DD-RSH-CAM gives the K interstitial (K$_{i}$) in MgZnSe$_{2}$ (P$\bar{4}$m2) (ordered alloy) (remark: the carriers may be the host's own; a lower state may be missing; this method missed its lab check on levels) a ZPL position for hole capture by a center of charge 0 of 3.29 eV, a d$_{FC}$ (hole capture, initial charge state 0) of 0.68 eV, a photoluminescence peak energy for radiative recombination of a valence-band hole with the defect in charge state 0 of 2.60 eV and a spectral width of the emission at T = 300 K (h⁺ capture, initial q = 0) of 0.45 eV.
r²SCAN+rVV10 predicts that a single Al adatom at an A step (with a square microfacet), with Sb in every second site of its edge, of Al(111) (remark: the adatom is metastable, as it's lower once it enters or rearranges the surface; the added element's arrangement is assumed) has an energy change for attachment to the step from the lower terrace, relative to the terrace site of -0.548 eV.
r2SCAN predicts that vacancy-mediated Ca diffusion in HfN (Fm$\bar{3}$m) (occupying the Hf lattice site, associated with a missing Hf atom) has a Bader charge of Ca in the lowest-energy configuration of 1.32 e, a μ(Ca) in the lowest-energy state of 0 μ_B, a relaxation volume in the lowest-energy state of 0.5 Å³ and a closest Ca-N contact in the lowest-energy structure of 2.34 angstrom.
ωB97M-V/SMD//B3LYP-D4 with no outer waters gives aqueous [Zn(C10H12N2O8)(OH)]³⁻ (distorted octahedral, singlet, ligand bound by 2 amine N and 3 carboxyl O; ligand, in any protonation state: ethylenediaminetetraacetate) a Zn partial atomic charge (IAO) of 1.52 e, an intrinsic atomic orbital charge on the ethylenediaminetetraacetate ligand of -3.66 e, an IAO fragment charge of the hydroxido ligand of -0.86 e and an intrinsic atomic orbital (IAO) charge of the most positive hydrogen of 0.359 e.
r²SCAN+rVV10//rev-vdW-DF2 gives the reaction CNH* → NH* + C* on Al/Ru-terminated RuAl(110) (remark: not checked against measurements; the slab's lower magnetic state isn't used) a reaction energy with each species adsorbed separately of -0.76 eV.
HSE06 predicts that the Ru interstitial (Ru$_{i}$) in rhombohedral BaTiO$_{3}$ (R3m) (remark: a lower state may be missing; a further charge may be stable; this method missed its lab check) has a lowest stable charge state of 0.00 e.
optB88-vdW//rev-vdW-DF2 predicts that adsorbed CH$_{2}$CNH on Ni–Si-terminated NiSi(010) (lattice constants ordered b < a < c) (remark: the same calculation in rev-vdW-DF2 missed its lab check) has an energy of adsorption (negative = exothermic) of -2.80 eV and an E$_{f}$ [CH$_{4}$(g)/NH$_{3}$(g)/H$_{2}$(g) reference] of 1.43 eV.
HSE06 on r²SCAN geometries gives a Zn atom (bonded to 4 O; 3.71 Å from the defect) at an O vacancy with one H 2.3 Å away (charge -1; as H on metal; the missing O was bonded to 1 In and 4 Zn; the metals nearest to the vacant site are Zn at 1.5 Å, Zn at 1.7 Å, Zn at 2.0 Å, Zn at 2.4 Å and In at 2.4 Å) in amorphous In-Zn oxide (In:Zn = 1:5) (remark: such values missed their lab check; a learned potential made the glass; it may ionize in a larger cell; metals trap two of the electrons, and in HSE06 such forms are almost never as stable as charge +1) a C_Q(⁶⁷Zn) of -28.8 MHz.